At the harmonic transition-state theory on RPBE//rev-vdW-DF2 level, the reaction AlCpI* → Al(Cp)* + I* on Al/Cu-terminated η2-CuAl(001) (axes b < c < a) shows a lg(k_rev/s⁻¹) at 300 °C, site-normalised, unit coverages of 4.3.
At the LAK on r2SCAN geometries level, an O atom (bonded to 2 In and 2 Zn; 3.35 Å from the defect) at an O vacancy holding one H (charge -1; as H on metal; the missing O was bonded to 3 In and 2 Zn; nearest metals In at 1.8 Å, Zn at 2.1 Å, In at 2.3 Å, In at 2.8 Å and Zn at 2.9 Å) in amorphous oxide of In and Zn in the atomic ratio 1:2 (remark: such values missed their lab check; a learned potential made the glass; it may ionize in a larger cell; metals trap two of the electrons, and in HSE06 such forms are almost never as stable as charge +1; the sign means little, as η is near 1) shows an electric quadrupole coupling constant C_Q of the O-17 nucleus of -1.35 MHz.
According to LDA on PBEsol geometries, amorphous Co35Ta65 (a-Co35Ta65) (quenched melt, initial moments set parallel) (remark: a learned potential made the glass) has a N(EF) of 0.97 states/(eV atom).
According to r2SCAN+rVV10//rev-vdW-DF2, the reaction Rh(C2H4)2(Cp)* + H* → Rh(C2H4)2* + CpH* on Rh(100) (remark: this method puts whole depositions too far uphill; an adsorbate's ring lies on the surface, and has nearly left its metal) has a ΔE of reaction with adsorbates at infinite separation of -0.45 eV.
At the HISS level, interstitial hydrogen adjacent to a sulfur atom occupying an oxygen lattice site in monoclinic Ga2O3 (O site with 3 Ga ligands, mean bond length 1.91 Å, net spin moment 1 μB when the charge is +2 and 0 μB when it is +1) (remark: one charge is never the lowest (negative U); the pair isn't bound at some charges; such values missed their lab check) shows a relaxation energy in charge state +2, from the equilibrium geometry of charge state +1 of 1.08 eV, a Huang–Rhys S of the final charge state +2 after a vertical transition at the geometry of charge state +1 of 32, an effective phonon frequency ħΩ for charge state +2 in the +2/+1 configuration coordinate diagram of 27 meV, a relaxation energy in charge state +1, from the equilibrium geometry of charge state +2 of 1.17 eV, a Huang–Rhys S of the final charge state +1 after a vertical transition at the geometry of charge state +2 of 34 and an effective phonon frequency ħΩ for charge state +1 in the +2/+1 configuration coordinate diagram of 29 meV.
At the r2SCAN ΔSCF level, an O atom (of a hydroxyl; neighbours In at 2.17 Å (which has 6 O), In at 2.29 Å (5 O), In at 2.38 Å (6 O); H at 0.985 Å; 0.98 Å from the defect) at interstitial H (charge -1; as a hydroxyl; nearest metals In at 2.4 Å, Ga at 2.4 Å, In at 2.6 Å, In at 2.6 Å and In at 3.1 Å) in amorphous In-Ga oxide (In:Ga = 2:1) (remark: a learned potential made the glass; metals trap two of the electrons, and in HSE06 such forms are almost never as stable as charge +1; includes a lasting rearrangement of the glass; without the cell's charged background, about 0.2 eV higher per unit of positive charge) shows an O 1s BE shift vs. mean O BE of the defect-free film of 1.46 eV.
According to r2SCAN, a substitutional carbon dopant adjacent to a substitutional bismuth dopant in diamond cubic Si (μ_tot(q = 0) = 1 μB, μ_tot(q = -1) = 0 μB) (remark: such values missed their lab check) has a spectral width of the emission at T = 0 K (h⁺ capture, initial q = -1) of 0.14 eV.
According to binary-encounter-Bethe (BEB) theory on G0W0 levels//ωB97X-D3(BJ), gaseous SiH(OSiH3) (name: hydrido(siloxo)silicon) (remark: not checked against measurements) has an electron ionization (EI) cross-section peak energy of 66 eV.
At the HSE06 level, P on Si's site with added H near the interface of Si4O5N2 on Si(001) (1.0 Å into the Si from interface 1) (remark: one site in one model) shows a net magnetic moment (spin only) in charge state 0 of 0.00 Bohr magnetons.
At the PBE0-D3(BJ)/SMD//B3LYP-D4 level, H2SO4-assisted hydrolysis of the Si–O bond in the SiO2 cluster model Si(OSiH3)3-OH in aqueous solution (associative mechanism, 3 additional explicit waters, preformed etchant complex at 1 mol/L) (remark: this method missed its lab check) shows a ΔG‡ at 25 °C (maximum rise in G from the reactants or any prior minimum) of 80.1 kJ/mol and a decadic logarithm of the Eyring–Polanyi rate per bond in s⁻¹ at 25 °C with the pre-formed etchant complex at 1 mol dm⁻³ of -1.2.
At the HSE06 level, Zn on Al's site next to a vacancy of Al in wurtzite AlN in P63mc (net spin 3 μB at charge -1 and 2 μB at charge -2) (remark: the spin is unsure; the pair isn't bound at some charges; such barriers missed their lab check, and real ones can be far lower) shows an Eb (Marcus), hole capture, q = -2 of 1.14 eV.
At the PBEsol level, a 6-atom Ni cluster on bare RuO2(110) (lowest flat-lying form) (remark: the slab's magnetism may be an artefact) shows a shortest Ni-Ni bond length in the cluster of 2.31 angstrom, a nearest-neighbor distance to a surface O atom of 1.83 angstrom, a cluster charge by Bader (QTAIM) partitioning of 2.18 e, a net spin magnetization of the cluster by Hirshfeld partitioning of 4.0 Bohr magnetons and an E_adh, frozen free-cluster reference (positive = bound) of 11.99 eV.
According to PBEsol + Kubo-Greenwood, amorphous V3Si (a-V3Si) (melt-quenched, parallel starting moments, frozen lattice) (remark: this method missed its lab check on glasses; a learned potential made the glass) has a residual resistivity of one spin channel alone, spin parallel to the starting moments of 310 μΩ cm and a spin-channel residual resistivity, antiparallel to the starting moments of 310 μΩ cm.
At the HSE06 on r2SCAN geometries level, CdSe in P63mc (wurtzite structure, in shear on (0001) along [1-100], other stresses relaxed) (remark: the same calculation in r2SCAN missed its lab check) shows a theoretical shear strength estimated at the r2SCAN peak-stress strain of 2.75 GPa.
According to LAK on r2SCAN geometries, a Zn atom (bonded to 4 O at 2.00 to 2.06 Å) in amorphous oxide of In and Zn in the atomic ratio 1:3 (melt-quench model no. 7, without defects) (remark: such values missed their lab check; a learned potential made the glass) has a ⁶⁷Zn quadrupolar coupling constant C_Q of 33.9 MHz.
According to rev-vdW-DF2, the band of the symmetric C-H stretch of CH3 bonded to N (5 modes per cell) at the reacting site after the step Hf(NMe2)4 → Hf(NMe2)3* + NMe2* on bare Ir(111) (1.0 nm² cell) (remark: such values missed their lab check in r2SCAN+rVV10; the product may have lower forms) has an intensity-weighted mean harmonic frequency of 2840 cm^-1.
According to r2SCAN+rVV10, HBr on clean Ni(100) (coverage 1.04 per nm², reacted: split into Br (on Ni) and H (on Ni), 1 Br-H bond opened) (remark: this method missed its lab check; other products may be lower) has a reactive adsorption energy from the gas (negative if exothermic) of -2.93 eV.
According to PBEsol, the band of the skeletal bend at N bonded to two C and Mo (mixed with the skeletal bend at Mo bonded to three N and O; torsion of CH3 bonded to N; one mode per cell) at the reacting site after the step O-H* + Mo(NMe2)4 → O-Mo(NMe2)3* + HNMe2 on alpha-cristobalite SiO2 (101) surface carrying 4.9 × 10¹⁴ single silanols/cm² (in-plane cell area of 1.6 nm²) (remark: not checked against measurements; the product may have lower forms; less sure, as it couples to atoms that were held) has an out-of-plane IR intensity per cell of 2.6 km/mol.
At the r2SCAN on HSE06 geometries level, interstitial hydrogen adjacent to a magnesium atom occupying a titanium lattice site in anatase TiO2 (charge 0, spin 1/2, about Cs symmetry, nucleus: O with 2 Ti at 2.06 Å and 1 Mg at 2.18 Å, with the most spin) (remark: this charge is never the stable one; in a test radical the isotropic part was over 25% off the all-electron value) shows a ¹⁷O isotropic hyperfine coupling constant of -98.5 MHz and a ¹⁷O anisotropic HFCC A_aniso (A∥ = A_iso + 2A_aniso) of -124 MHz.
According to rev-vdW-DF2, the band of the O-H stretch of OH bonded to two Zn (one mode per cell) at the reacting site after the step O-H* + O-SiH2(NEt2)* → (O)2SiH2* + HNEt2 (earlier: SiH2(NEt2)2 binds at O-H and loses NEt2 as HNEt2) on a-InGaZnO4 surface at a coverage of 6.9 OH/nm² (in-plane cell area of 1.2 nm²) (remark: such values missed their lab check in r2SCAN+rVV10; one small patch, and a learned potential made the glass; the product may have lower forms) has a ν̃_harm of 3638 cm^-1.
According to r2SCAN+rVV10, the etch step CH3F(g) → CH3 (on 3 Re) + F (on 3 Re) (CH3F breaking its C-F bond) on bare Re(0001) surface (surface area of 1.05 nm² per cell) has a transition-state Bader charge of the reacting C atom of 0.08 e and a transition-state Bader charge of the reacting F atom of -0.66 e.
At the HSE06-D3(BJ)//r2SCAN+rVV10 with a ωB97M-V cluster correction level, the reaction CH3* + H* → CH4(g) (recombinative desorption) at the two atoms of one dimer (Ge-CH3 and Sn-H) on hydrogen-passivated (2×1) reconstruction of the germanium (001) surface, outside the reaction site (A = 2.56 nm² per surface cell) (remark: not checked against measurements; the surface rearranged as it relaxed) shows a net reaction energy to the desorbed, separated products of 0.82 eV, a reaction energy to the adsorbed products, before desorption of 0.59 eV and a desorption energy of the gaseous product of 0.23 eV.
According to ωB97X-D3(BJ), the gas-phase reaction Ni(CH2CHCH2)2 + CH3SH → Ni(CH2CHCH2)(CH3S) + CH3CHCH2 has a d(Ni–S) of the new bond in the first product of 2.11 angstrom, a MBO of the newly formed Ni–S bond in product 1 of 0.85, a net atomic charge of Ni in the first product by Hirshfeld partitioning of 0.08 e, a d(H–C) of the new bond in the second product of 1.10 angstrom and a Mayer bond order (MBO) of the newly formed H–C bond in the second product of 0.96.
At the HSE06 level, a magnesium atom occupying an aluminum lattice site adjacent to a carbon atom occupying an aluminum lattice site in sapphire (Al2O3) (charge -1, spin 1/2, about C1 symmetry, nucleus: O with 1 C at 1.41 Å and 3 Al at 1.95 to 2.13 Å, 1.41 Å from the atom with the most spin) shows a ¹⁷O isotropic hyperfine coupling constant of -33.9 MHz, a ¹⁷O anisotropic HFCC A_aniso (A∥ = A_iso + 2A_aniso) of -10.8 MHz, a nuclear quadrupole coupling constant of ¹⁷O of -8.84 MHz, an asymmetry parameter η of 0.25, a N↑ − N↓ in the atom's Voronoi cell of 0.054 electrons and a site-projected net spin of s character (PAW sphere) of 0.003 electrons.